First-principles data

[DFT (r2SCAN)] hexagonal aluminum diboride [P6/mmm], substitutional molybdenum impurity at the aluminum site, site fraction 1/24: lattice constant a = 2.992 Å, lattice constant c = 3.268 Å, mean distance from the doped site to its 12 nearest neighbours = 2.412 Å, change in volume per atom = -0.086 %